## O₂ on GaN(101̄0) with every surface Ga bonded to one F and every surface N bonded to one H, molecularly adsorbed at 1.01 per nm²
r²SCAN+rVV10 results
remark: at best metastable, as a reacted form is lower in r2SCAN+rVV10
shortest non-bonded adsorbate O to surface H distance: 2.46 angstrom
largest-magnitude change in O-O bond length on adsorption (signed): -0.001 angstrom